DFT results

Calculations on CuCr2IO6 (R3) with HSE06 hybrid DFT yield a magnetization M of 0.60 μ_B/atom.
With DFT (PBEsol), we obtain for Sb2CrO2S3 (I4/mmm) (ferromagnetic (110) sheets with alternating magnetization) a magnetization M of 0.00 μ_B/atom.
Calculations on Mn6InGa3Al2 (Cm) with MS0 yield a magnetization M of 1.30 μ_B/atom.
With HISS, we obtain for Pu4As3P (Pm-3m) (remark: doubtful: the cells may be in different spin or electronic states, so their differences needn't come from the stated change) a magnetization M of 2.49 μ_B/atom.
With r2SCAN meta-GGA, we obtain for Ba2FeIrO6 (P-3m1) a magnetization M of 0.07 μ_B/atom.
Calculations on Ti2MnIr2PdMg2 (P-4m2) with r2SCAN meta-GGA yield a magnetization M of 0.37 μ_B/atom.
With DFT-LDA, we obtain for YFe4Cu3O12 (Im-3) (collinear uudd ordering) a magnetization M of 0.00 μ_B/atom.
With DFT (PBEsol), we obtain for Mn4Fe3Ni (I4/mmm) a magnetization M of 1.70 μ_B/atom.
With r2SCAN meta-GGA, we obtain for PbMoF6 (P312) a magnetization M of 0.25 μ_B/atom.
With r2SCAN meta-GGA, we obtain for ilmenite-type MnGeO3 (R-3) (-1.5% biaxial strain in the (0001) plane) a magnetization M of 0.00 μ_B/atom.
Calculations on La6IrO12 (R-3) (+3% biaxial strain in the (0001) plane) with PBEsol+SOC yield a magnetization M of 0.14 μ_B/atom.
Calculations on BaYMn4P4 (P4/mmm) with r2SCAN meta-GGA yield a magnetization M of 0.83 μ_B/atom.
Calculations on AgMnAuAsTe4 (I-4) with HSE06 hybrid DFT yield a magnetization M of 0.50 μ_B/atom.
With DFT (PBEsol), we obtain for Sc4TiTe3 (Pm-3m) (remark: doubtful) a magnetization M of 0.16 μ_B/atom.
With AM05, we obtain for CoRhPt4 (Cmmm) a magnetization M of 0.57 μ_B/atom.
With PBEsol+SOC, we obtain for UFeGa (P-62m) (+2.4% uniaxial strain parallel to [0001]) (remark: doubtful) a magnetization M of 0.12 μ_B/atom.
Calculations on FeNi9Li2 (P4/mmm) with DFT (PBEsol) yield a magnetization M of 0.61 μ_B/atom.
Calculations on Hf5WCo4 (P4/mmm) with MS-PBEl yield a magnetization M of 0.36 μ_B/atom.
Calculations on Eu2MnH6 (P-3m1) (lattice fixed to that of Eu2MgH6) with PBEsol+U+SOC yield a magnetization M of 1.66 μ_B/atom.
With DFT (PBEsol), we obtain for LaIrSbO6 (P312) (lattice fixed to that of LaTaSbO6) a magnetization M of 0.11 μ_B/atom.
Calculations on MnAg2 (Pnma) with r2SCAN meta-GGA yield a magnetization M of 0.00 μ_B/atom.
With HSE06 hybrid DFT, we obtain for CaFeOS (Cmc21) a magnetization M of 0.00 μ_B/atom.
Calculations on Li2MoF6 (P312) (-1% biaxial strain in the (0001) plane) with OFR2 yield a magnetization M of 0.22 μ_B/atom.
Calculations on FeCoNi3 (Cmcm) with DFT (PBEsol) yield a magnetization M of 1.27 μ_B/atom.